DFT results

Q: What does r²SCAN+rVV10 give for one He atom in LaAlO3 in non-crystalline form (at one cell's bottleneck, in a ring of 3 Al, 1 La and 4 O atoms, centred 2.04 Å from the nearest atom of the undisturbed glass, closest contact He to O 2.20 Å) (remark: not checked against measurements; a learned potential made the glass; a lower site may be missing)?
A: The diffusion energy barrier ΔE_diff (top of the easiest pathway through the glass, with the lowest-energy site as zero) is 0.88 eV.